surface-hydroxylated m-ZrO2(-111) (4.5 OH_br/nm²), Sn atom (bonded to 4 N, and to O of the surface) of intact adsorbed Sn(NMe2)4, surface coverage 0.75 nm⁻² by HSE06 ΔSCF on r²SCAN+rVV10 geometries (remark: not checked against measurements; a bond of the surface opens) -> ΔEB(Sn 3d5/2) relative to Sn bonded to 4 N in gas-phase TDMASn -0.46 eV
theta-Al2O3, N–vacancy defect pair (N_O–V_Al), q = +3, S = 1/2, Al site (4 O neighbors, d_avg = 1.77 Å) and O site (3 Al neighbors, d_avg = 1.83 Å), near-Cs symmetry by DD-PBE0 on HSE06 geometries -> total spin population on the Al atoms 0.02 electrons, total spin population on the N atoms 0.52 electrons, total spin population on the O atoms 0.47 electrons
reaction Ir(Me-amd)(CO)2* → Ir(CO)2* + Me-amd* on Ir(111) precovered with 6.2 CH3 per nm², 1.61 nm² cell, Me-amd: N,N'-dimethylacetamidinate by rev-vdW-DF2 (remark: a lower path may have been missed; the saddle is mainly another motion than the bond's breaking) -> breaking Ir-N bond distance at the TS 2.09 Å, absolute value of the transition-state imaginary frequency, frozen slab 57 1/cm, net QTAIM charge on the adsorbate in the transition state -0.24 e, change in forward activation energy on including zero-point energy 0.01 eV
SiH2I2 on acac-precovered (3.4 nm⁻²) Si-terminated CoSi2(111), 1.49 nm² cell, acac: acetylacetonate by rev-vdW-DF2 (remark: the surface itself rearranges; the layer rearranges into a lower form than its reference; the layer has a lower arrangement that the search missed) -> r(I–Si) within the adsorbate 2.47 Å, r(Si–H) within the adsorbate 1.49 Å
clean W(110) single-crystal surface, ordered monolayer of the sulfonic acid C18H38O3S (R-SO3H → RSO3* + ½ H2, R = octadecyl), 3.54 molecules per square nanometre, with 1 in the computational cell by rev-vdW-DF2 (remark: this kind of calculation missed its lab check; such tilts were far too large) -> tail-group tilt (from surface normal) 52 degrees
indium gallium oxide (amorphous, 1 In per 1 Ga), Ga atom (bonded to 4 O; 3.31 Å from the defect) at interstitial H (charge -1; as H on metal; nearest metals Ga at 1.8 Å, In at 2.1 Å, In at 2.3 Å, In at 3.0 Å and Ga at 3.3 Å) by r²SCAN (remark: not checked against measurements; a learned potential made the glass; usually not the lowest form at this charge; without the cell's charged background, about 0.2 eV higher per unit of positive charge; with the core hole its sign may differ) -> initial-state chemical shift of the Ga 1s binding energy from its mean in the defect-free film -0.11 eV, Ga 1s binding energy shift without final-state effects, relative to the same atom in the absence of the defect -0.04 eV
HF attack on a Si(OH)2F-OSi(OH)3 cluster representing SiO2 with Si–O bond rupture in aqueous medium, 2 additional explicit H₂O, etchant at 1 mol L⁻¹, associative reaction path by ωB97M-V/SMD//B3LYP-D4 (remark: this method missed its lab check) -> gas-phase electronic component of the free-energy barrier at 25 °C -48.4 kJ/mol, solvation part of ΔG_act (continuum model, T = 25 °C) 21.6 kJ/mol, zero-point component ΔE_ZPE of the Gibbs activation energy at 25 °C 12.2 kJ/mol, thermal correction to ΔH‡ at 25 °C (ZPE not included) -5.7 kJ/mol, entropic contribution (−TΔS‡) to the Gibbs free energy of activation at 25 °C 62.4 kJ/mol
wet-etch cleavage of the Si-C bond of Si(OH)3-C6H5 by OH⁻ in water (cluster stand-in for an as-deposited or plasma-exposed low-k film), 3 additional explicit H₂O, etchant at 1 mol L⁻¹, associative reaction path by PBE0-D3(BJ)/SMD//B3LYP-D4 (remark: this method missed its lab check; the change with temperature is unreliable; B3LYP-D4 and ωB97M-V disagree, so the saddle may be misplaced) -> common logarithm of the transition-state theory (TST) rate per bond per second in 1 molar etchant at 80 °C -5.4
Si(100)-2×1 saturated with coadsorbed OH and H (one pair per dimer, all OH on one side of the row), reaction O-H* + O-AlMe(OiPr)* → (O)2Al(OiPr)* + CH4 (later ligand exchange; following O-H* + AlMe2(OiPr) → O-AlMe(OiPr)* + CH4; the grafted Al is bonded to one O and one OH of the surface), in-plane supercell area of 1.18 nm² by HSE06-D3(BJ)//r²SCAN+rVV10 with a ωB97M-V cluster correction (remark: not checked against measurements) -> ΔE_rxn (to separated products) -0.30 eV, surface reaction energy before desorption of the gaseous product -0.44 eV, gaseous product desorption energy 0.14 eV
one Ta adatom at the triangular-microfaceted B step of the Os(0001) surface by transition-state theory on r²SCAN+rVV10 (remark: this method missed its lab check on barriers) -> per-path rate constant for adatom hopping on the terrace at 25 °C 37 s⁻¹, per-path rate constant for adatom hopping on the terrace at 100 °C 5500 s⁻¹, per-path rate constant for adatom hopping on the terrace at 250 °C 1.6e+06 s⁻¹, per-path rate constant for adatom hopping on the terrace at 400 °C 3.8e+07 s⁻¹
indium zinc oxide (amorphous, 1 In per 1 Zn), In atom (bonded to 6 O; 3.76 Å from the defect) at an O vacancy (charge +2; the missing O was bonded to 2 In and 2 Zn; nearest metals Zn at 2.4 Å, In at 2.5 Å, Zn at 2.7 Å, In at 2.8 Å and Zn at 2.9 Å) by HSE06 on r²SCAN geometries (remark: such values missed their lab check, which had only other elements; a learned potential made the glass; the sign means little, as η is near 1) -> ¹¹⁵In nuclear quadrupole coupling constant (C_Q) -190 MHz
the aqueous cleavage of the Ge-Si bond of GeH(SiH3)(OH)-SiH3 (a cluster model of SiGe) by OH⁻ with N(CH3)4⁺, 3 further explicit waters, etchant at 1 mol/L, its parts already together, an alternative to the lowest path found, associative path by ωB97M-V/SMD//B3LYP-D4 (remark: this method missed its lab check; the vibrations don't confirm a saddle; ωB97M-V's barriers for Ge and SiGe are far above those from measured etch rates) -> largest free energy barrier at 25 °C measured from the reactants or any preceding minimum 80.6 kJ/mol
indium zinc oxide (amorphous, 2 In per 1 Zn), In atom (with a share of the trapped electrons; neighbours O at 2.18, 2.21, 2.24 and 2.31 Å; nearest metal In at 2.81 Å; 2.14 Å from the defect) at an O vacancy holding one H (charge -1; as H on metal; the missing O was bonded to 3 In and 1 Zn; nearest metals In at 1.9 Å, In at 2.1 Å, In at 2.6 Å, Zn at 2.7 Å and In at 2.9 Å) by r²SCAN (remark: such values missed their lab check, which had only other elements; a learned potential made the glass; it may ionize in a larger cell; metals trap two of the electrons, and in HSE06 such forms are almost never as stable as charge +1; the sign means little, as η is near 1) -> ¹¹⁵In nuclear quadrupole coupling constant (C_Q) -100 MHz, asymmetry ηQ of the quadrupole coupling tensor 0.97
H-transfer step from adsorbed CCHCHO to the Pt(111) surface, CCHCHO* → CCHCO* + H* by harmonic transition-state theory on r²SCAN+rVV10//rev-vdW-DF2 (remark: the same calculation in rev-vdW-DF2 missed its lab check on barriers) -> log10 of the rate constant of the forward reaction in s⁻¹ at 200 °C 8.6, log10 of the rate constant of the forward reaction in s⁻¹ at 300 °C 9.4, log10 of the rate constant of the forward reaction in s⁻¹ at 400 °C 10.1, base-10 logarithm of the per-site reverse rate constant in s⁻¹ at 300 °C and unit coverages 4.2
reaction AlCpI2* → AlCpI* + I* on Al/Cu-terminated η2-CuAl(001) (axes b < c < a) by harmonic transition-state theory on rev-vdW-DF2 (remark: this method missed its lab check on barriers; an adsorbate has partly split; the barrier may be too low, as DFT didn't follow the whole path) -> base-10 logarithm of the per-site reverse rate constant in s⁻¹ at 300 °C and unit coverages 12.2
α-cristobalite SiO2(101) with a single-silanol density of 4.9 nm⁻², band of the O-H stretch of hydrogen-bonded OH bonded to Si (one mode per cell) at the reacting site before the step O-MoOCl3* + H → O-MoOCl2* + HCl (earlier: MoOCl4 binds at O-H and loses Cl as HCl), in-plane cell area of 1.6 nm² by r²SCAN+rVV10 (remark: not checked against measurements) -> IR intensity per cell with the field normal to the surface 130 km/mol
4H-SiC in P63mc, Al–vacancy defect pair (Al_Si–V_Si), hk configuration on Si sites, total magnetic moment 2 μ_B for q = -1 and 3 μ_B for q = -2 by DD-r²SCAN (remark: the same atoms are lower as another defect; the spin is unsure; may be a broken-symmetry spin state; the pair isn't bound at some charges) -> ΔQ (-1/-2) 0.65 amu^½ Å, largest atomic displacement between the -1 and -2 charge states 0.06 Å
reaction SiH2I2* → SiH2I* + I* on Si-terminated PtSi(011) (axes b < a < c) precovered with 3.8 CH3 per nm², in-plane cell area 1.58 nm² by harmonic transition-state theory on RPBE//rev-vdW-DF2 (remark: the reactant is unbound in this method, so this means little) -> log10 of the rate constant of the forward reaction in s⁻¹ at 200 °C 9.1, log10 of the rate constant of the forward reaction in s⁻¹ at 300 °C 9.7, log10 of the rate constant of the forward reaction in s⁻¹ at 400 °C 10.1
bare Co(0001), Cl atom (bonded to 3 Co of the surface; one of 4 alike) of reacted GeCl4 (split into Ge (on Co) and 4 × Cl (on Co)), coverage 1.19 per nm² by PBEsol ΔSCF on r²SCAN+rVV10 geometries (remark: its lab check passed, but had no case like this; other products may be lower) -> Cl 2p3/2 core-level binding energy relative to EF (calibrated against one experimental peak) 198.66 eV
wurtzite GaN in P63mc, As on N's site next to Mn on Ga's site, charge 0, spin 2, about C3v symmetry by DD-PBE0 on HSE06 geometries -> total spin population on the As atoms -0.17 electrons, total spin population on the Ga atoms 0.09 electrons, total spin population on the Mn atoms 3.88 electrons, total spin population on the N atoms 0.21 electrons
gaseous RuMe(CO)2, name: dicarbonyl(methyl)ruthenium by binary-encounter-Bethe (BEB) theory on G0W0 levels//ωB97X-D3(BJ) (remark: not checked against measurements) -> σ_max (total electron-impact ionization) 16.0 Å², E(σ_max) for electron-impact ionization 80 eV
cubic In2O3, Ga–Ga defect pair (Ga_In–Ga_In), charge +1, spin 1/2, on the In site with 6 O at a mean 2.18 Å and the In site with 6 O at a mean 2.19 Å, about C1 symmetry, nucleus: O with 1 Ga at 2.08 Å and 2 In at 2.19 to 2.31 Å, with the most spin by r²SCAN on HSE06 geometries (remark: in a test radical the isotropic part was over 25% off the all-electron value) -> isotropic hyperfine interaction with the oxygen-17 nucleus -91.3 MHz, anisotropic part b of the ¹⁷O hyperfine interaction (A∥ = a_iso + 2b) -111 MHz
zinc-blende GaAs, interstitial Co atom (Co_i), charge +1, spin 1, about Td symmetry, nucleus: Ga with 4 As at 2.45 to 2.46 Å, 8.39 Å from the atom with the most spin, mean of 24 alike by PBEsol on HSE06 geometries -> integrated spin magnetization in the atom's Voronoi volume 0.001 electrons
R-type (parallel) bilayer GaSe sliding from the AbbA BccB state to the AbbA CaaC state, P = 2 GPa along the layer normal, ABC notation starting at the bottom, uppercase for anion sites by r²SCAN+rVV10 (remark: not checked against measurements) -> fixed lattice constant (a = a_monolayer) 3.751 Å, change in the electrostatic potential jump, upper minus lower vacuum 65.7 mV, out-of-plane 2D switchable polarisation (magnitude of ΔPz/2) 0.291 pC/m, sliding barrier ΔE 30.52 meV per unit cell, E_barrier/A for interlayer sliding 2.505 meV/Å², monolayer 2D elastic constant C11 84.3 N/m
amorphous InGaZnO4 with 6.9 OH per nm², band of the C-C stretch of CH3 bonded to C (mixed with the rock of CH3 bonded to C; skeletal bend at C bonded to three C and N; the highest in wavenumber of 4 such; 2 modes per cell) at the reacting site before the step O-SiH2(NHtBu)* + H2O → O-SiH2(OH)* + tBuNH2 (earlier: SiH2(NHtBu)2 binds at O-H and loses NHtBu as tBuNH2), 1.2 nm² cell by PBEsol (remark: one small patch, and a learned potential made the glass) -> bond length averaged over the stretching bonds 1.528 Å
reaction AlCpI2* → AlI2* + (Cp)* on Al/Ir-terminated IrAl(110) by optB88-vdW//rev-vdW-DF2 (remark: the same calculation in rev-vdW-DF2 missed its lab check; an adsorbate's ring lies on the surface, and has nearly left its metal; further bonds break past the saddle) -> ETS − EIS, with the adsorbed reactant as initial state 0.67 eV
Ru(0001) surface with a monolayer of hydrogen adsorbed at fcc hollow sites, N atom (bonded to 3 C and Al) of intact adsorbed AlH3(NMe3), surface coverage 0.99 nm⁻² by RPBE ΔSCF on r²SCAN+rVV10 geometries (remark: not checked against measurements; the hole is probably overscreened in this small cell) -> core-level N 1s binding-energy shift (relative to N bonded to 3 C and Al in gaseous AlH3(NMe3), after adding the adsorbate-free surface's work function) -0.42 eV
clean m-HfO2(-111), C atom (bonded to 3 H and N; one of 5 alike) of intact adsorbed ZrCp(NMe2)3, surface coverage 0.76 nm⁻² by PBEsol ΔSCF on r²SCAN+rVV10 geometries (remark: its lab check passed, but had no case like this) -> binding energy Eb of the carbon 1s level with respect to the vacuum level of the surface without adsorbates (calibrated to one measured line) 290.37 eV
β-Si3N4(0001) with 6.0 NH2 and 6.0 NH per nm², band of the Si-N stretch of NH2 bonded to Si (mixed with the motion of the slab's own bonds; rock of NH2 bonded to Si; 5 modes per cell) at the reacting site after the step N-H* + HfI4 → N-HfI3* + HI, 1.5 nm² cell by PBEsol (remark: the product may have lower forms) -> bond length averaged over the stretching bonds 1.728 Å
acidic Ge–N hydrolysis of GeF3-NH2 (oxidized Ge nitride surface cluster) with H3O⁺(aq), 3 additional explicit H₂O, etchant at 1 mol L⁻¹, associative reaction path by PBE0-D3(BJ)/SMD//B3LYP-D4 (remark: this method missed its lab check; the change with temperature is unreliable) -> common logarithm of the transition-state theory (TST) rate per bond per second in 1 molar etchant at 80 °C -1.8, common logarithm of the transition-state theory (TST) rate per bond per second in 1 molar etchant at 160 °C 1.0
reaction Mo(CH2CHCH2)Cp(CO)2* → Mo(CH2CHCH2)(CO)2* + (Cp)* on Mo(321) by harmonic transition-state theory on r²SCAN+rVV10//rev-vdW-DF2 (remark: the same calculation in rev-vdW-DF2 missed its lab check on barriers; an adsorbate's ring lies on the surface, and has nearly left its metal) -> log10 of the rate constant of the forward reaction in s⁻¹ at 200 °C 7.6, log10 of the rate constant of the forward reaction in s⁻¹ at 300 °C 8.6, log10 of the rate constant of the forward reaction in s⁻¹ at 400 °C 9.3
A-La2O3, Ni dopant on a La site (Ni_La), charge -1, spin 1, about C3v symmetry, nucleus: O with 1 Ni at 2.00 Å and 3 La at 2.33 Å, 2.0 Å from the atom with the most spin by HSE06 -> ¹⁷O principal hyperfine coupling constant (smallest in magnitude) -11.5 MHz, intermediate-magnitude principal value of the ¹⁷O hyperfine tensor -11.5 MHz, ¹⁷O HFC principal value Aii (greatest in magnitude) -30.8 MHz, core-polarisation term of the isotropic ¹⁷O HFCC 4.56 MHz